Computed values

alpha-cristobalite-like CO<sub>2</sub>, (100) surface, 4.0 Å film
functional: HSE06@PBE
electron affinity (EA): 2.46 eV

Zn<sub>2</sub>SrSb<sub>2</sub> (P-3m1, no. 164), (10-11) surface, 13.8 Å film
functional: r2SCAN+D4
electron affinity (EA): 3.83 eV

CdCaAsBr (P-6m2, no. 187), (11-20) surface, 7.2 Å film
functional: GGA-PBEsol
electron affinity (EA): 2.83 eV

GeSi<sub>2</sub> (P3m1, no. 156), (11-20) surface, 7.8 Å film, hydrogen-capped
functional: HSE
electron affinity (EA): 3.21 eV